compound & space group & functional & refractive index & birefringence magnitude & observed \\
\hline
ZrV2O7 & Pnnm & r²SCAN, of the electrons alone, at long wavelengths & 1.932 & 0.023 & - \\
trigonal Tl$_{2}$WO$_{4}$ & No. 164 & r²SCAN, of the electrons alone, at long wavelengths & 1.999 & 0.011 & Tl2WO4 (phase not stated): refractive index = 2.08 (at 589 nm) \\